Simulation summary

Mn3O8Zn3 in C2/m; r²SCAN+U; elastic constant C11 281 GPa; elastic constant C12 137 GPa; elastic constant C13 112 GPa; elastic constant C22 271 GPa; elastic constant C23 121 GPa; elastic constant C33 304 GPa
CoGaCr2O6 in R3; r²SCAN+U shifted to the HSE06 gap; E_onset (direct absorption, α = 1/μm) 3.63 eV; calculated E_onset − E_g 0.12 eV; E_onset (direct absorption, α = 10/μm) 3.79 eV; absorption coefficient at 589 nm from direct transitions 0.00 per μm; ideal solar cell efficiency for a 0.5 μm thick absorber with direct absorption only 0.8 %
EuTe4Y2 in P2/m; r²SCAN+rVV10; mean Bader charge on europium atoms 1.42 e; mean Bader charge on yttrium atoms 1.86 e; mean Bader charge on tellurium atoms -1.28 e
F6NiPdZn in P-31c; HSE06; calculated energy band gap 3.69 eV
CoLi2RhSi2Ti2 in P-4m2; r²SCAN; ΔE_f -0.70 eV per atom
LaYAu in P4/nmm; r²SCAN; minimum lanthanum–gold bond distance d_min 2.91 Å; minimum yttrium–gold bond distance d_min 2.94 Å
MnO6TaV in P-31c; r²SCAN+U; electric field gradient V_zz at Mn 0.156 ×10²¹ V/m²; Mn quadrupolar asymmetry parameter η_Q 0.00; magnitude of e²qQ/h at the Mn site 1.25 MHz; highest pure quadrupole resonance frequency of manganese 0.374 MHz; electric field gradient V_zz at Ta 13.7 ×10²¹ V/m²; Ta quadrupolar asymmetry parameter η_Q 0.00
O6PSr3 in Cmc21; r²SCAN; m_h* along c 1.1 mₑ; m_h* (∥ a) 19 mₑ
Zr4SnC2Sb in P-6m2; r²SCAN; minimum zirconium–carbon bond distance d_min 2.32 Å; minimum zirconium–antimony bond distance d_min 3.01 Å; minimum zirconium–tin bond distance d_min 3.10 Å
ordered CdSnSb0.5P1.5 in C2; r²SCAN+rVV10; effective mass of holes at 12° to the bc-plane normal 0.31 mₑ; b-axis hole effective mass 0.40 mₑ; m_h at 12° to [001] 0.47 mₑ
LaS2 in Pnma; r²SCAN; shear elastic modulus 40.7 GPa; elastic modulus 103 GPa; Poisson's ratio 0.26; calculated density 4.82 g/cm³; K 70.9 GPa; universal anisotropy factor A_U 0.13; vs experiment: LaS2 (phase not stated): density = 4.77 g/cm³ (pycnometry)
CsMo6Se7 in R-3; HSE06; calculated energy band gap 0.00 eV; vs experiment: band gap = 0 eV (a metal, no gap)
CaNi2Si3 in Cmcm; r²SCAN; mean Bader atomic volume of calcium 13.5 Å^3; mean Bader atomic volume of nickel 13.0 Å^3; mean Bader atomic volume of silicon 16.1 Å^3
C15 yttrium dialuminide; r²SCAN; free-carrier plasma frequency 3.70 eV; rms Fermi velocity ⟨v_F²⟩^(1/2) 4.25 ×10⁵ m/s; ρλ 17.5 ×10⁻¹⁶ Ω m²
ordered YGa2.5Al0.5 in I4/mmm; r²SCAN; electric field gradient V_zz at Y -0.70 ×10²¹ V/m²; Y quadrupolar asymmetry parameter η_Q 0.30; electric field gradient V_zz at Al 2.40 ×10²¹ V/m²; Al quadrupolar asymmetry parameter η_Q 0.00; magnitude of e²qQ/h at the Al site 8.51 MHz; highest pure quadrupole resonance frequency of aluminum 2.55 MHz
BeRbTe3Y in Cmcm; r²SCAN+rVV10; ΔE_f -1.22 eV per atom
CGeMn2Y in Cmcm; r²SCAN; ΔE_f -0.45 eV per atom
CdSnSbAs in I212121; r²SCAN+rVV10; shear elastic modulus 21.9 GPa; elastic modulus 57.3 GPa; Poisson's ratio 0.31; calculated density 5.71 g/cm³; K 50.1 GPa; universal anisotropy factor A_U 0.71
ordered Mg0.2Zn0.8Au in P4/mmm; r²SCAN; DOS(E_F) (with SOC) 0.23 per eV per atom
LuZrF7 in P21; r²SCAN; mean Bader atomic volume of lutetium 11.2 Å^3; mean Bader atomic volume of zirconium 9.9 Å^3; mean Bader atomic volume of fluorine 15.4 Å^3
CuCoTe4 in C2/m; r²SCAN; bulk modulus K 50 GPa
Al8AuY2 in P4/mmm; r²SCAN; electric field gradient V_zz at Y 0.66 ×10²¹ V/m²; Y quadrupolar asymmetry parameter η_Q 0.00
Ga3Ho in P63/mmc; r²SCAN; product of resistivity and electron mean free path along the least favourable axis 19.5 ×10⁻¹⁶ Ω m²
Au4InSc5 in P4/mmm; r²SCAN; Re(ε) at 633 nm -1.0; Im(ε) at 633 nm 9.7